crystal	symmetry	functional	remark	result	experiment
TaHfN₃	R-3	DFT-r2SCAN	-	net magnetization 0.00 μB/atom	-
TlReCl6	C2/c	r2SCAN+rVV10	-	net magnetization 0.25 μB/atom	-
CaBaCl₄	P2₁/m	r2SCAN+rVV10	-	formation energy from the elements -2.89 eV atom⁻¹	-
LaKGeSe₄	P2₁	DFT-HSE06	-	calculated minimum direct energy gap 2.64 eV	-
Ta₅ZrB₄	Amm2	DFT-PBE	-	formation energy from the elements -0.63 eV atom⁻¹	-
CsBr₂F	P2₁/m	r2SCAN+rVV10	-	cell volume per atom 34.7 A^3/atom	-
terlinguaite (Hg₂OCl)	-	DFT-HSE06	-	calculated minimum direct energy gap 2.83 eV; mass per unit volume 8.92 g/cc; energy relative to competing phases 23 meV atom⁻¹	density = 9.31 g/cm³ (terlinguaite, X-ray)
AuGdSb	P6₃/mmc	r2SCAN+rVV10	-	net magnetization 0.00 μB/atom	-
WTa₃UC₅	R3m	DFT-r2SCAN	the magnetic order is undecided	maximum atomic magnetic moment μ_max 0.98 Bohr magnetons; spontaneous magnetization 0.00 T; Fermi-level spin polarization magnitude 0.0 %; energetic preference for ferromagnetism over the lowest-lying alternative ordering -3 meV per magnetic atom	-
Li₂Si₃O₇	C2	DFT-r2SCAN	-	mass per unit volume 2.31 g/cc; cohesive energy 5.91 eV atom⁻¹	-
CsMnPt2	I-42d	DFT-PBE	-	cell volume per atom 28.1 A^3/atom	-
PdNi₂Cs₂S₄	Fmmm	DFT-HSE06	-	calculated minimum direct energy gap 2.55 eV	-